{"formula": "Ba2ZnSb2", "sg": "#72", "case": "-1% biaxial strain in the (001) plane", "xc": "mBJ", "calculated band gap [eV]": 0.75}
{"formula": "PbSn4S5", "sg": "I4/mmm", "case": "-2% uniaxial strain along [110]", "xc": "DFT-PBEsol", "volume [Å³ per atom]": 23.6}
{"formula": "beta-yttrium disilicate", "sg": "#12", "xc": "DFT-PBEsol", "calculated smallest direct gap [eV]": 4.847}
{"formula": "Zr5NbN6", "sg": "#164", "xc": "MACE-MPA-0 (machine-learned potential)", "shear modulus (Hill average) [GPa]": 116.5, "Young's modulus (Hill average) [GPa]": 303.7, "elastic constant C11 [GPa]": 403.0, "elastic constant C12 [GPa]": 169.8, "elastic constant C13 [GPa]": 198.0, "elastic constant C33 [GPa]": 385.5}
{"formula": "Al6PAs3Sb2", "sg": "#8", "case": "at 2 GPa", "xc": "HSE06@PBE", "calculated band gap [eV]": 1.35}
{"formula": "Cu2ScAlO4", "sg": "#12", "case": "+0.5% uniaxial strain along [010]", "xc": "DFT-PBEsol", "calculated smallest direct gap [eV]": 2.049}
{"formula": "cooperite (platinum(II) sulfide)", "case": "+1.5% biaxial strain in the (001) plane", "xc": "DFT (r2SCAN)", "remark": "without LO-TO splitting", "highest zone-center phonon [cm⁻¹]": 471}
{"formula": "CsO3Cl", "sg": "#31", "case": "+4.5% biaxial strain in the (100) plane, other dimensions held", "xc": "DFT-PBE", "mean distance to the nearest neighbour [Å]": 1.854, "shortest distance from Cl to its first shell of neighbours [Å]": 1.510, "longest distance from Cl to its first shell of neighbours [Å]": 1.513}